Simulation summary

Task: estimate the GW (G0W0 from PBE) result for wurtzite BeSe.
Answer: theoretical band gap 4.39 eV
When BeSe (F-43m) is measured, the band gap is 4.2 eV.